First-principles data

At the r²SCAN+rVV10 level, Pb3SeTe2 (space group P-3m1) shows a ρ of 8.152 g/cm3, an average distance from each atom to its closest neighbor of 3.167 Å, an a-axis length of 4.513 Å, a c-axis lattice parameter of 11.04 Å and an average first-shell bond length around the Pb site of 3.181 Å.
According to GGA-PBEsol, MnFe5GeGa (space group Amm2) has a longest Fe–X distance (X = first-shell neighbor) of 2.647 Å.
According to rSCAN, cubic perovskite potassium metaniobate (+1% axial strain in the [001] direction) has a strong-absorption onset (α = 10 μm⁻¹) of 2.805 eV, a 589 nm reflectivity of 20.20 %, a n(589 nm) of 2.633, an optical extinction coefficient at a wavelength of 589 nm of 0.000, a n(193 nm) of 1.392 and an optical extinction coefficient at a wavelength of 193 nm of 0.311. Experimentally, unstrained KNbO3 (Amm2) has a refractive index of 2.33 (at 633 nm).
At the GGA-PBEsol level, Ba4CaO5 (space group I4/m) shows a ΔEf of -2.68 eV per atom.
At the MGGAC level, Cd3Mg3S4Se2 (space group C2/m) shows a calculated minimum vertical band gap of 2.240 eV.
According to GGA-PBEsol, RbErS2 (space group P63/mmc) (constrained to the CsErS2 lattice) has a total magnetic moment per atom of 0.75 μB/atom.
At the r²SCAN level, moganite (SiO2) (space group C2/c) (+3% uniaxial strain along [100]) shows a total energy per atom referenced to zero strain of 2.243 meV/atom and a longitudinal stress in uniaxial tension (+) or compression (−) of 2.261 GPa.
At the SOGGA11-X level, SbNS2Cl6 (space group Immm) shows a calculated minimum vertical band gap of 4.780 eV.
At the SG4 level, Ni7PtSn8 (space group P-3m1) shows an average volume per atom of 17.2 Å3/atom.
At the HSE06+D3(BJ) level, C28H30O2S2 (space group P-1) shows a calculated band-gap energy of 1.43 eV.
At the vdW-DF3-opt1 level, Li3BiS4 (space group I4/mmm) shows a calculated band-gap energy of 0.00 eV.
At the GGA-PBEsol level, Mn4Co5 (space group I4/mmm) (+3.6% axial strain along [100] at fixed cross-section) shows a density of states N(E) averaged over approximately EF ± 0.2 eV of 1.270 states/eV per atom, a spin polarisation of the electronic states near the Fermi level of 23.02 %, a largest local spin magnetic moment μ_spin of 2.556 Bohr magnetons, a total energy per atom referenced to zero strain of 8.810 meV/atom and a longitudinal stress in uniaxial tension (+) or compression (−) of 7.302 GPa.
At the PET-MAD-S 1.6 (machine-learned potential) level, Hf2TaC2N (space group Imm2) shows a compression modulus of 215 GPa.
At the r²SCAN level, NiAgCu5 (space group R3m) (+1% biaxial strain in the (0001) plane) shows a calculated band-gap energy of 0.00 eV.
At the HSE level, Ti4N5 (space group C2/m) shows a density of states N(E) averaged over approximately EF ± 0.2 eV of 0.170 states/eV per atom.
According to r²SCAN-L, AuCu3-type PuAl3 (remark: not the ground state; doubtful) has a total magnetic moment per atom of 1.34 μB/atom.
According to PBEsol+D3(BJ), AgCu2F4 (space group P-42m) (1 GPa) has a total magnetic moment per atom of 0.14 μB/atom.
At the r²SCAN level, NpS (neptunium monosulfide) (space group Fm-3m) shows a density of states N(E) averaged over approximately EF ± 0.2 eV of 1.826 states/eV per atom, an average Fermi velocity of 1.650 10⁵ m/s, a spin polarisation of the electronic states near the Fermi level of 71.12 % and a largest local spin magnetic moment μ_spin of 3.629 Bohr magnetons. Measurements on it find an ordered moment of 0.9 μB (NaCl type, for Np).
At the r²SCAN level, VGe2 (vanadium digermanide) (space group P6222) (biaxially strained by +3.6% in the (11-20) plane) shows a c-axis lattice parameter of 6.800 Å, a ρ of 7.133 g/cm3, an average distance from each atom to its closest neighbor of 2.648 Å, a minimum first-shell distance around V of 2.659 Å, a longest V–X distance (X = first-shell neighbor) of 2.891 Å and a lattice strain perpendicular to the (11-20) planes of -1.577 %. Measurements on VGe2 (C40 (CrSi2 type), P6222) find a = 4.806, c = 6.634 Å (metastable, synthesized at high pressure, X-ray powder diffraction).
At the MS-PBEl level, Nb2N (niobium subnitride) (space group I41/amd) shows an average volume per atom of 13.3 Å3/atom.
At the rSCAN level, V4NiGaC2 (space group P-6m2) shows a density of states N(E) averaged over approximately EF ± 0.2 eV of 0.582 states/eV per atom.
At the PET-OMAD-S (machine-learned potential) level, CdC2N2S2 (space group C2/c) shows a min. optical phonon freq. at Γ (imag. as negative) of 52.54 cm^-1.
At the r²SCAN0 level, Cd2Hg4S3Se3 (space group P3m1) (+3.6% biaxial strain in the (0001) plane, other dimensions held) shows a calculated band-gap energy of 1.10 eV.
At the HSE06+BSE level, Ca2BiSbO6 (space group R-3) shows a median ħω of optical transitions of 6.700 eV.
At the r²SCAN level, Hf3Cr2C2N3 (space group I4mm) shows an average volume per atom of 11.0 Å3/atom.
According to r²SCAN, α-dimagnesium tricarbide (biaxially strained by +1% in the (001) plane) has an electron band mass of 0.46 m_0.
According to HSE, MoP2 (molybdenum diphosphide) (space group Cmc21) (-1.5% axial strain in the [100] direction) has a density of states N(E) averaged over approximately EF ± 0.2 eV of 0.109 states/eV per atom, a total energy per atom referenced to zero strain of 3.002 meV/atom and a longitudinal stress in uniaxial tension (+) or compression (−) of -4.638 GPa.
At the r²SCAN+rVV10 level, In5MnPt6 (space group Immm) shows a density of states N(E) averaged over approximately EF ± 0.4 eV of 0.362 states/eV per atom, a spin polarisation of the electronic states near the Fermi level of -3.42 % and a largest local spin magnetic moment μ_spin of 4.273 Bohr magnetons.
At the HSE level, Ca5Ga4Ge (space group P4/mmm) (constrained to the Ca5Ga4Sn lattice) shows a calculated band-gap energy of 0.00 eV.
At the N12 level, Sr2CoAl (space group R3m) shows an average volume per atom of 30.3 Å3/atom.
According to HSE, CaB2S4 (space group I4/m) has a calculated minimum vertical band gap of 3.809 eV.
According to HSE, rock-salt ZnS (space group Fm-3m) has a calculated minimum vertical band gap of 3.455 eV. When ZnS (sphalerite, F-43m) is measured, the band gap is 3.6 eV (at Γ).